Q: What does r2SCAN meta-GGA give for La2PdPtIn2Ga4 (space group C222)?
A: The average distance d_avg from Pt to the 4 nearest atoms is 2.648 Å.

Q: What does HSE06 hybrid DFT give for MgCuNiAl (space group F-43m)?
A: The theoretical bandgap is 0.00 eV.

Q: What does HSE12 give for In3AlSbAs3 (space group Amm2)?
A: The mean atomic volume is 28.3 A^3/atom.

Q: What does Stillinger-Weber (force field) give for Cd4Zn3S5Te2 (space group R3m)?
A: The single-crystal elastic constant C44 is 27.25 GPa, the Poisson's ratio νH in the Hill approximation is 0.315, the longitudinal wave velocity of the polycrystalline aggregate is 4.887 km/s, the transverse acoustic velocity vT in polycrystalline form is 2.538 km/s and the elastic-constant Debye temperature TD is 290.3 K.